{"formula": "polar orthorhombic (Pca21) Hf0.5Zr0.5O2 with Mg on 3.12% of the cation sites and compensating vacancies on 1.56% of the O sites", "case": "clamped to the polar phase's (111) plane at -1% biaxial strain, in its own lowest orientation, one quasi-random Zr16Hf15MgO63 cell", "xc": "r2SCAN+rVV10", "average Bader charge per Mg atom [e]": 1.77, "average Bader charge per Hf atom [e]": 2.73, "average Bader charge per Zr atom [e]": 2.69, "average Bader charge per O atom [e]": -1.36}
{"formula": "monoclinic HfO2, space group P21/c, doped with magnesium (3.12% of cation sites) and containing 1.56% compensating oxygen vacancies", "case": "epitaxial constraint: polar phase (111), biaxial strain -2%, orientation of lowest energy for this phase, 1 SQS, Hf31MgO63", "xc": "r2SCAN+rVV10", "remark": "the monoclinic phase is strongly distorted", "average Bader charge per Mg atom [e]": 1.76, "average Bader charge per Hf atom [e]": 2.72, "average Bader charge per O atom [e]": -1.37}